DFT results

Formula & Space group & Theory & Atomic volume [Å^3/atom] \\
\hline
Cu$_{5}$Ga & P$\bar{6}$2m, hexagonal & r2SCAN & 11.9 \\